RbNaZn2As2 (P-3m1); PET-OMat-S (machine-learned potential); elastic constant C44 12.76 GPa; Poisson's ratio (Hill average) 0.210; longitudinal speed of sound in a polycrystal 3.865 km/s; transverse speed of sound in a polycrystal 2.342 km/s; elastic Debye temperature 259.9 K